Simulation summary

When AgCuNiSnTe4 (space group I-4, #82) is calculated with DFT-PBEsol, the electronic DOS in a window of about ±0.2 eV centered on the Fermi energy is 0.633 states/eV per atom.